Simulation summary

ωB97M-V with measured sublimation enthalpies predicts that Rh(s) formation from RhF6(g) and 3 HCHO(g) with 3 CO(g) and 6 HF(g) as by-products (remark: this method missed its lab check) has a reaction enthalpy at 298 K of -10.46 eV.